Simulation summary

revTPSS predicts that CsCl-type nickel monoaluminide has a density of 6.08 g/cm3 and a DOS(EF) of 0.41 per eV per atom. Experimentally, it has a density of 5.86 g/cm³.

r2SCAN gives the K-In compound KIn₄ (I4/mmm, no. 139) a density of 5.53 g/cm3, a ΔE vs. competing phases of -39 meV/atom, a cohesive energy of 2.34 eV per atom and a DOS(EF) of 0.25 per eV per atom.

r2SCAN gives LiZrAs (lithium zirconium arsenide) (P4/nmm, no. 129) a density of 5.64 g/cm3, a ΔE vs. competing phases of 25 meV/atom, a cohesive energy of 4.39 eV per atom and a DOS(EF) of 0.44 per eV per atom.

r2SCAN predicts that the K-Mg-Bi compound KMgBi (P4/nmm, no. 129) has a density of 4.48 g/cm3, a ΔE vs. competing phases of -148 meV/atom and a cohesive energy of 2.24 eV per atom.

r2SCAN predicts that yttrium oxide hydroxide (P2₁/m, no. 11) has a density of 4.58 g/cm3, a ΔE vs. competing phases of -25 meV/atom and a cohesive energy of 5.90 eV per atom.

r2SCAN predicts that Ag₂NiF₄ (silver nickel fluoride) (P2₁/c, no. 14) has a density of 6.46 g/cm3, a ΔE vs. competing phases of 8 meV/atom and a cohesive energy of 3.62 eV per atom.

r²SCAN+rVV10 predicts that ZnIn2Te4 (I-4) has a density of 5.72 g/cm3, a ΔE vs. competing phases of -17 meV/atom and a cohesive energy of 2.90 eV per atom. Experiment gives it a density of 5.83 g/cm³ (defect chalcopyrite).

r2SCAN gives Nb₃Si₂ (niobium silicide) (P4/mbm, no. 127) a density of 7.01 g/cm3, a ΔE vs. competing phases of 16 meV/atom, a cohesive energy of 6.43 eV per atom and a DOS(EF) of 0.66 per eV per atom.

r2SCAN predicts that NiAs-type manganese monoantimonide (P6₃/mmc, no. 194) has a density of 6.79 g/cm3, a ΔE vs. competing phases of -22 meV/atom, a cohesive energy of 3.12 eV per atom and a DOS(EF) of 0.41 per eV per atom. As measured, it has a density of 6.9 g/cm³ (hexagonal, 298 K).

r2SCAN predicts that ScMgCo₄B₄ (scandium magnesium cobalt boride) (P4/mmm, no. 123) has a density of 5.86 g/cm3, a ΔE vs. competing phases of 21 meV/atom, a cohesive energy of 5.32 eV per atom and a DOS(EF) of 0.45 per eV per atom.

r²SCAN+U+rVV10 gives K3CoBr5 (Pnma) a density of 3.35 g/cm3 and a ΔE vs. competing phases of 5 meV/atom.

r2SCAN predicts that Zr₅Ru₁₉P₁₂ (zirconium ruthenium phosphide) (P6̄2m, no. 189) has a density of 8.90 g/cm3, a ΔE vs. competing phases of -13 meV/atom, a cohesive energy of 6.13 eV per atom and a DOS(EF) of 0.46 per eV per atom.

PBEsol gives the La-Co compound La₃Co (Pnma, no. 62) a density of 7.17 g/cm3, a ΔE vs. competing phases of 1 meV/atom and a DOS(EF) of 1.24 per eV per atom.

r2SCAN predicts that YZr4N4 (C2/m) has a density of 6.72 g/cm3, a ΔE vs. competing phases of 38 meV/atom, a cohesive energy of 6.84 eV per atom and a DOS(EF) of 0.44 per eV per atom.

r²SCAN+rVV10 predicts that dehydroxylated pyrophyllite (Al2Si4O11) (P-1) has a density of 2.63 g/cm3, a ΔE vs. competing phases of 56 meV/atom and a cohesive energy of 6.49 eV per atom.

r2SCAN gives FeCo (R-3m) a density of 8.24 g/cm3, a ΔE vs. competing phases of 229 meV/atom, a cohesive energy of 4.69 eV per atom and a DOS(EF) of 0.58 per eV per atom. Experimentally, FeCo (wairauite, Pm-3m) has a density of 8.23 g/cm³ (calculated from X-ray cell).

r²SCAN+rVV10 predicts that Sb4Te3Se3 (Cm) has a density of 6.11 g/cm3, a ΔE vs. competing phases of 3 meV/atom and a cohesive energy of 2.89 eV per atom.

r²SCAN+rVV10 gives Br1 Cl1 Ra1 (Pnma, no. 62) a density of 5.50 g/cm3, a ΔE vs. competing phases of 82 meV/atom and a cohesive energy of 4.18 eV per atom.

r2SCAN gives Ti₂CuSi₄ (titanium copper silicide) (Cmcm, no. 63) a density of 4.65 g/cm3, a ΔE vs. competing phases of -6 meV/atom, a cohesive energy of 5.05 eV per atom and a DOS(EF) of 0.31 per eV per atom.

r2SCAN gives L12 TiZn3 (Pm-3m) a density of 6.95 g/cm3, a ΔE vs. competing phases of 1 meV/atom, a cohesive energy of 2.50 eV per atom and a DOS(EF) of 0.62 per eV per atom.

r2SCAN gives the Mg-Pd-Sn compound MgPd₂Sn₂ (Pmmn, no. 59) a density of 8.00 g/cm3, a ΔE vs. competing phases of -1 meV/atom, a cohesive energy of 3.82 eV per atom and a DOS(EF) of 0.31 per eV per atom.

r2SCAN predicts that zircon-type lutetium vanadate has a density of 6.30 g/cm3, a ΔE vs. competing phases of -195 meV/atom and a cohesive energy of 6.64 eV per atom. Experiment gives it a density of 6.266 g/cm³ (zircon-type, single crystal, 296 K, X-ray density, single-crystal X-ray diffraction).

r²SCAN+rVV10 gives La₈SnSb₅ (lanthanum tin antimonide) (I4̄, no. 82) a density of 6.68 g/cm3, a ΔE vs. competing phases of 1 meV/atom, a cohesive energy of 4.91 eV per atom and a DOS(EF) of 1.10 per eV per atom.

r2SCAN gives calcium monoaluminate (P6₃, no. 173) a density of 2.94 g/cm3, a ΔE vs. competing phases of 20 meV/atom and a cohesive energy of 6.25 eV per atom. Experimentally, CaAl2O4 (P21/c) has a density of 2.98 g/cm³.

r²SCAN+rVV10 predicts that Br1 N1 Ra1 Sr1 (R3̄m, no. 166) has a density of 6.14 g/cm3, a ΔE vs. competing phases of 20 meV/atom and a cohesive energy of 3.89 eV per atom.

PBEsol predicts that CrB-type tantalum monoboride has a density of 14.34 g/cm3 and a DOS(EF) of 0.22 per eV per atom. In the lab, it shows a density of 14.28 g/cm³.

r²SCAN+rVV10 predicts that corundum-type In2O3 (R-3c) has a density of 7.29 g/cm3, a ΔE vs. competing phases of 16 meV/atom and a cohesive energy of 4.66 eV per atom. When it is measured, the density is 7.3115 g/cm³ (α, corundum). When In2O3 (Ia-3) is measured, the cohesive energy is 4.46 eV per atom (heats of formation).

r2SCAN predicts that La₂Ir₅B₄ (lanthanum iridium boride) (Fmmm, no. 69) has a density of 13.37 g/cm3, a ΔE vs. competing phases of -15 meV/atom, a cohesive energy of 7.01 eV per atom and a DOS(EF) of 0.26 per eV per atom.

r2SCAN gives YPtCu (Pnma) a density of 10.33 g/cm3, a ΔE vs. competing phases of 29 meV/atom, a cohesive energy of 5.44 eV per atom and a DOS(EF) of 0.47 per eV per atom.

r²SCAN+rVV10 gives Cu₂MgSnTe₄ (copper magnesium tin telluride) (I4̄2m, no. 121) a density of 5.48 g/cm3, a ΔE vs. competing phases of 28 meV/atom and a cohesive energy of 3.28 eV per atom.

r²SCAN+U+rVV10 predicts that Magnéli phase V₆O₁₁ has a density of 4.69 g/cm3 and a ΔE vs. competing phases of 1 meV/atom.

r2SCAN predicts that ReAlGe (rhenium aluminum germanide) (P4/nmm, no. 129) has a density of 11.05 g/cm3, a ΔE vs. competing phases of 33 meV/atom and a cohesive energy of 5.18 eV per atom.